{"formula": "Pt(CH3)F5* + H* → PtF5* + CH4* on Pt(111)", "xc": "r2SCAN+rVV10//rev-vdW-DF2", "remark": "this method puts whole depositions too far uphill", "ΔrE for separately adsorbed species [eV]": 0.29}
{"formula": "diffusion of the pair of substitutional Ta and a vacancy on Al sites along the coincidence interface of Al3Sc(111) with O-terminated α-quartz SiO2(0001)", "case": "domain-matched at 3:4 surface unit cells, 30° twist, SiO2 carrying strains of 1.7% and 1.7%", "xc": "r2SCAN meta-GGA", "remark": "this method missed its lab check; an idealized interface; a lower structure may exist", "barrier height for diffusive migration along [10-1] [eV]": 3.36, "barrier height for diffusive migration along [-12-1] [eV]": 3.36, "lowest-direction migration energy relative to bulk [eV]": 1.80, "migration barrier in the easiest direction minus the bulk's, plus the segregation energy [eV]": -0.57}
{"formula": "non-crystalline In-Zn oxide of metal composition In:Zn = 2:1", "case": "In atom (bonded to 5 O and 1 H; to 6 O without the defect; 1.90 Å from the defect) at an O vacancy with one H 3.8 Å away (charge -1; as H on metal; the missing O was bonded to 3 In and 1 Zn; the metals nearest to the vacant site are Zn at 1.8 Å, In at 1.8 Å, In at 2.2 Å, Zn at 2.9 Å and In at 3.2 Å)", "xc": "r2SCAN meta-GGA", "remark": "such values missed their lab check, which had only other elements; a learned potential made the glass; it may ionize in a larger cell; metals trap two of the electrons, and in HSE06 such forms are almost never as stable as charge +1", "¹¹⁵In quadrupole coupling C_Q (eQV_zz/h) [MHz]": 123, "asymmetry parameter η of the electric field gradient tensor": 0.55}
{"formula": "aqueous [WO(H2PO4)(OH)2(H2O)2]", "case": "octahedral, doublet, ligand bound by 1 phosphoryl O, protonated at phosphoryl O ×2; ligand, in any protonation state: phosphate", "xc": "B3LYP-D4/C-PCM with 12 explicit outer waters", "remark": "a structure keeps a stray imaginary mode", "average W–O(phosphoryl) bond length [Å]": 2.078, "d_avg(W=O) [Å]": 1.729, "mean bond length ⟨W–OH⟩ [Å]": 1.966, "average W–OH₂ bond length [Å]": 2.211, "nHB donated to outer-shell waters": 6, "number of H-bonds accepted from outer-shell waters": 5}
{"formula": "the fourth transition state in the aqueous cleavage of the Si-N bond of Si(OPO(OH)2)(OH)2-NHSiH3 (a cluster model of nitride in phosphoric acid) by HF with H3PO4", "case": "3 further explicit waters, etchant at 1 mol/L, its parts already together, associative path; at this point: Si-N breaks", "xc": "ωB97M-V/SMD//B3LYP-D4", "Wiberg bond index of the Si–N bond to the leaving group": 0.20, "IAO partial charge of the central Si [e]": 1.95, "IAO partial charge of the leaving nitrogen atom [e]": -0.98}
{"formula": "α-cristobalite SiO2(101) with 4.9 single silanols per nm²", "case": "band of the rock of CH3 bonded to Si (the highest in wavenumber of 3 such; 3 modes per cell) at the reacting site before the step O-SiMe3* + AlCl3 → O-AlCl2* + SiMe3Cl (earlier: SiMe3(NMe2) binds at O-H and loses NMe2 as HNMe2), 1.6 nm² cell", "xc": "r2SCAN+rVV10", "remark": "such values missed their lab check in r2SCAN+rVV10", "harmonic vibrational frequency (intensity-weighted average) [cm^-1]": 856, "harmonic wavenumber ν̃ of the deuterated analogue (D instead of H) [cm^-1]": 752}
{"formula": "H2O2* → OOH* + H* on Cp-precovered Rh(111) (1.9 Cp/nm²)", "case": "supercell area of 1.57 nm²", "xc": "RPBE//rev-vdW-DF2", "remark": "a reactant or product has no intact minimum; further bonds break past the saddle", "forward activation barrier from the adsorbed reactant [eV]": 0.61}
{"formula": "β-Ga2O3:Ta (C2/m, [Ta] = 9.5×10²⁰ cm⁻³, on 2.5% of Ga sites)", "case": "neutral impurity under periodic boundary conditions, site surrounded by 6 O, site-symmetry group m (Cs), cell held at the undoped r2SCAN lattice, without spin-orbit coupling", "xc": "TASK on r2SCAN geometries", "remark": "not checked against measurements", "computed average energy above Ev of the dopant-induced gap band in the majority-spin channel [eV]": 3.65, "computed bottom of the majority-spin impurity band in the band gap, measured from the valence band maximum [eV]": 3.64, "computed energy above Ev of the top of the majority-spin impurity band in the band gap [eV]": 3.66, "in-gap impurity band filling (majority spin) [%]": 100, "fraction of the majority-spin in-gap impurity band localized on Ta [%]": 78, "fraction of the majority-spin in-gap impurity band localized on the nearest neighbors of Ta [%]": 10}
{"formula": "RhSi (rhodium silicide)", "sg": "Pnma", "case": "iodine interstitial defect, I kicks out one Si and occupies its site, I2 partial pressure of 1 bar, neglecting compound formation", "xc": "r2SCAN+rVV10 on rescaled r2SCAN geometries", "remark": "not checked against measurements; the lowest interstitial has a host atom off its site, which may take a high barrier to reach; the small cell strains the interstitial, raising its energy", "log10 of the iodine solubility (atoms per host atom) at 100 °C": -83.9, "log10 of the iodine solubility (atoms per host atom) at 400 °C": -48.7, "log10 of the iodine solubility (atoms per host atom) at 800 °C": -32.3}
{"formula": "O vacancy near the HfO2/Ga-terminated GaAs(001) interface", "case": "3.5 Å into the amorphous HfO2 from interface 2, the lower cation-terminated (001) face of GaAs against HfO2, at a site bonded to 2 Hf", "xc": "HISS", "remark": "one site in one model; one charge is only metastable; includes a wider rearrangement of the stack; the defect moves or rebonds away from this site; a lower structure may be missing; the same calculation in HSE06 missed its lab check", "+2/+1 CTL relative to the GaAs VBM [eV]": 2.63, "+2/0 CTL relative to the GaAs VBM [eV]": 2.41}
{"formula": "B3 (zinc blende) Al0.67Sc0.33N substitutionally doped with 8.33 cation% Si and 8.33 anion% C", "case": "no applied stress, one SQS realization with cell contents Al28Sc16Si4C4N44", "xc": "DFT-LDA", "remark": "not checked against measurements", "cell length a [Å]": 4.494}
{"formula": "ZrSiO4", "sg": "I41/amd", "case": "N on O's site next to P on Si's site, charge -1, spin 1/2, about C1 symmetry, nucleus: Zr with 8 O at 2.20 to 2.32 Å, with the most spin", "xc": "HSE06 hybrid DFT", "remark": "this charge is never the stable one", "atomic spin population (Voronoi partitioning) [electrons]": 0.721, "s-projected spin magnetization within the atom's PAW sphere [electrons]": 0.064, "p-orbital spin population in the atom's PAW sphere [electrons]": -0.003, "integrated d spin density inside the atomic PAW sphere [electrons]": 0.574, "Nf↑ − Nf↓ in the atom's PAW sphere [electrons]": 0.001}
{"formula": "θ-TaN(0001), with a full layer of NH in the places of the next N", "case": "N atom (in C6H18HfN3; bonded to 2 C and Hf; accepting an H bond from N; one of 3 alike) of the adsorbed product of the step N-H* + Hf(NMe2)4 → N-Hf(NMe2)3* + HNMe2, coverage 1.12 per nm²", "xc": "RPBE ΔSCF on r2SCAN+rVV10 geometries", "remark": "its lab check passed, but had no case like this; an idealized termination; the program warned about the relaxation's electronic state; the slab is probably too thin, so it may be 0.4 eV off; the product may have lower forms", "N 1s core-level binding energy (CLBE, Fermi-level reference, aligned to one measured peak) [eV]": 397.54, "ΔBE(N 1s) vs. the substrate peak [eV]": -0.48}
{"formula": "the reaction AlH3(N(CH3)3)* → AlH2(N(CH3)3)* + H* on Al-terminated θ-CuAl2(001) precovered with 2.2 hfac per nm²", "case": "1.83 nm² cell, hfac: hexafluoroacetylacetonate", "xc": "rev-vdW-DF2", "remark": "this method missed its lab check on clean surfaces' barriers; the layer has a lower arrangement that the search missed; counts from the reactant's rearranged layer; the top may be too high, as its layer is in a higher form than the reactant's; the search may have missed a lower arrangement of the layer", "transition-state energy relative to the gas-phase reactant [eV]": -1.49}
{"formula": "rutile GeO2", "sg": "P42/mnm", "case": "Tc on Ge's site, charge 0, spin 3/2, about D2h symmetry", "xc": "r2SCAN on HSE06 geometries", "spin population summed over all Ge atoms [electrons]": 0.06, "spin population summed over all O atoms [electrons]": 0.63, "spin population summed over all Tc atoms [electrons]": 2.31}
{"formula": "clean (-111)-oriented monoclinic ZrO2 surface", "case": "N atom (bonded to 2 C and Sn, and to Zr of the surface; one of 2 alike) of intact adsorbed Sn(NMe2)4, coverage 0.75 × 10¹⁴ cm⁻²", "xc": "r2SCAN+rVV10", "d_N-C [Å]": 1.47, "d_N-Sn [Å]": 2.17, "N(adsorbate)-Zr(surface) bond distance [Å]": 2.31, "z coordinate relative to the highest non-hydrogen atom of the slab without adsorbate [Å]": 1.4}
{"formula": "amorphous Ga-Zn oxide (Ga:Zn = 2:1)", "case": "O atom (bonded to 2 Ga and 1 Zn at 1.82 to 2.00 Å), defect-free, quenched sample 6", "xc": "r2SCAN meta-GGA", "remark": "such values missed their lab check; a learned potential made the glass", "¹⁷O quadrupolar coupling constant C_Q [MHz]": 5.37, "asymmetry parameter η of the electric field gradient tensor": 0.83}
{"formula": "a free-standing (110) film of 6 cation layers cut from rutile (P42/mnm) TiO2", "case": "2×1 cell, bare, doped with 1 Ge for Ti per 38 Å² cell, dopants in the second cation layer", "xc": "r2SCAN on r2SCAN+rVV10 geometries", "remark": "the same calculation in r2SCAN+rVV10 missed its lab check", "segregation energy per Ge atom from the film center, negative if favored [eV per Ge]": -0.015}
{"formula": "extra oxygen atom in an interstitial position near the boundary between HfO2/SiO2 and the (001) face of Si0.75Ge0.25 strained to match silicon", "case": "0.9 Å into amorphous SiO2 from interface 1, the upper Si0.75Ge0.25(001) face against SiO2, bonded to 2 Si at charge 0 and to 2 Si at charge -2", "xc": "HSE06 hybrid DFT", "remark": "one site in one model; one charge is only metastable; its rebonding leaves an atom further out short of a bond; the defect moves or rebonds away from this site; not converged with the cell's size; its depth differs with its charge; this method missed its lab check; includes rebonding", "ΔQ (0/-2) [amu^½ Å]": 24.8}
{"formula": "non-crystalline Na2Si2O5", "case": "one H2 molecule, at one cell's bottleneck, in a ring of 2 Na, 3 Si and 5 O atoms, centred 1.74 Å from the nearest atom of the undisturbed glass, closest contact H to O 2.01 Å", "xc": "r2SCAN+rVV10", "remark": "not checked against measurements; a learned potential made the glass; bonds of the glass change", "permeation activation energy EP (maximum along the most favorable pathway through the glass, measured from the free gas) [eV]": 0.61, "migration energy Em (deepest site to the peak of the lowest-barrier path across the glass) [eV]": 0.74, "change in the permeation barrier due to zero-point motion [eV]": 0.15}
{"formula": "gas-phase reaction YCl2(OMe) → YCl2 + OMe", "xc": "a collision-limit estimate on r2SCAN-D4//PBE0-D3(BJ)", "remark": "not checked against measurements", "log10 of the upper limit to the high-pressure-limit rate constant (s⁻¹) at 200 °C": -33.8, "log10 of the upper limit to the high-pressure-limit rate constant (s⁻¹) at 300 °C": -24.7, "log10 of the upper limit to the high-pressure-limit rate constant (s⁻¹) at 400 °C": -18.3}
{"formula": "interstitial O near the interface of HfO2/SiO2 on Si(110)", "case": "1.6 Å into the amorphous HfO2 from interface 3, the second interface of SiO2 with HfO2, bonded to 2 Hf + 1 O at charge 0, bonded to 3 Hf at charge -2", "xc": "HSE06 hybrid DFT", "remark": "one site in one model; a metastable level; its depth differs with its charge; this method missed its lab check", "0/-1 CTL with respect to the VBM of Si [eV]": 0.04, "trap depth below the Si conduction band, 0/-1 transition [eV]": 1.08, "0/-1 CTL referenced to the VBM of amorphous HfO2 [eV]": 2.68, "EC − Et (0/-1, a-HfO2) [eV]": 2.88, "0/-1 CTL referenced to the VBM of amorphous SiO2 [eV]": 3.29, "EC − Et (0/-1, a-SiO2) [eV]": 4.19}
{"formula": "monoclinic hafnium oxide", "case": "tungsten–lanthanum defect pair (W_Hf–La_Hf), charge +2, spin 1/2, about C1 symmetry, nucleus: O with 2 Hf at 2.04 to 2.08 Å, 1 O at 2.09 Å and 1 La at 2.36 Å, 2.09 Å from the atom with the most spin", "xc": "DD-PBE0 on HSE06 geometries", "¹⁷O isotropic hyperfine coupling constant [MHz]": -56.2, "¹⁷O anisotropic hfi parameter (A∥ − a)/2 [MHz]": -73.5, "¹⁷O nuclear quadrupole coupling e²Qq/h [MHz]": -7.03, "atomic spin population (Voronoi partitioning) [electrons]": 0.440}
{"formula": "adsorbed Pt monomer on Cu(110) stretched biaxially by 3%", "xc": "RPBE", "remark": "not checked against measurements; the adatom is metastable, as it's lower once it enters or rearranges the surface", "surface migration energy by the hopping mechanism, easiest direction [eV]": 0.426, "adatom migration barrier for hopping in the second most favorable direction [eV]": 1.554, "exchange-mechanism migration barrier of the adatom at the surface [eV]": 0.343}